Calculated properties

the third intermediate in the aqueous cleavage of the Ge-Ge bond of Ge(OH)2F-GeH3 (a cluster model of germanium) by OH⁻ (3 further explicit waters, etchant at 1 mol/L, associative path; at this point: with the bond broken and a new group on the center) was studied in B3LYP-D4/C-PCM, where its Ge–Ge distance to the leaving group equals 4.469 Å.
the transition state in the aqueous cleavage of the Ge-Ge bond of GeH2(GeH3)-GeH3 (a cluster model of germanium) by HF2⁻ (2 further explicit waters, etchant at 1 mol/L, direct path with no adduct; at this point: 2 Ge-F bonds form, Ge-Ge breaks and H transfer) was studied in B3LYP-D4/C-PCM, where its Ge–Ge distance to the leaving group equals 3.855 Å and its magnitude of the unstable-mode frequency equals 35 cm⁻¹.
Within B3LYP-D4/C-PCM, the first intermediate in the aqueous cleavage of the Ge-Ge bond of Ge(GeH3)(OH)2-GeH3 (a cluster model of germanium) by OH⁻ (2 further explicit waters, etchant at 1 mol/L, associative path; at this point: adduct) is found to have a Ge–Ge distance to the leaving group of 2.448 Å.
Within B3LYP-D4/C-PCM, the third transition state in the aqueous cleavage of the Ge-Ge bond of Ge(OH)2F-GeH3 (a cluster model of germanium) by HF2⁻ (3 further explicit waters, etchant at 1 mol/L, associative path; at this point: Ge-Ge breaks) is found to have a Ge–Ge distance to the leaving group of 3.608 Å and a magnitude of the unstable-mode frequency of 74 cm⁻¹.
Within B3LYP-D4/C-PCM, the second transition state in the aqueous cleavage of the Ge-Ge bond of Ge(GeH3)2(OH)-GeH3 (a cluster model of germanium) by OH⁻ with N(CH3)4⁺ (3 further explicit waters, etchant at 1 mol/L, its parts already together, direct path with no adduct; at this point: H transfer) is found to have a Ge–Ge distance to the leaving group of 4.232 Å and a magnitude of the unstable-mode frequency of 1393 cm⁻¹.
Within B3LYP-D4/C-PCM, the transition state in the aqueous oxidation of the Ge-Ge bond of GeH(GeH3)2-GeH3 (a cluster model of germanium) by H2O2 with HCl (3 further explicit waters, etchant at 1 mol/L, its parts already together, one-step oxidation; at this point: 2 Ge-O bonds form, Ge-Ge breaks, O-O breaks and H transfer) is found to have a Ge–Ge distance to the leaving group of 2.566 Å, a magnitude of the unstable-mode frequency of 550 cm⁻¹, an interatomic distance r(Ge-O) for the developing bond of 2.463 Å and an attack angle relative to the bond to the leaving group of 60 °.
Within B3LYP-D4/C-PCM, the first intermediate in the aqueous cleavage of the Ge-Ge bond of Ge(OH)3-GeH3 (a cluster model of germanium) by OH⁻ with N(CH3)4⁺ (3 further explicit waters, etchant at 1 mol/L, its parts already together, associative path; at this point: adduct) is found to have a Ge–Ge distance to the leaving group of 2.452 Å.
the second transition state in the aqueous cleavage of the Ge-Ge bond of Ge(OH)-Ge at a corner of a ten-atom cage cut from germanium and capped with H, as on a (111) face (a cluster model of germanium) by OH⁻ (3 further explicit waters, etchant at 1 mol/L, direct path with no adduct; at this point: H transfer) was studied in B3LYP-D4/C-PCM, where its Ge–Ge distance to the leaving group equals 4.142 Å and its magnitude of the unstable-mode frequency equals 1332 cm⁻¹.